First-principles data

r2SCAN+rVV10 predicts that a top Zr atom (originally bonded to 6 F) carrying 4 I (the surface has 4 F fewer) on ZrF4 in the amorphous phase (1.39 nm² cell) (remark: one site of one small amorphous model) has a Bader charge of the Zr atom of 2.23 e, a Q_Bader(ligands, total) of -1.89 e, a displacement of the Zr atom away from the surface of 1.46 angstrom, a minimum bond length of the Zr atom to the surface of 2.14 angstrom and a number of bonds still linking the Zr atom to the surface of 2.